We ran r²SCAN on Pt3Ag (space group R-3m) and found that its platinum 5d occupation number per atom is 9.0, its occupied Pt 5d band center relative to the Fermi level is -3.16 eV, its silver 4d occupation number per atom is 9.8 and its occupied Ag 4d band center relative to the Fermi level is -4.50 eV.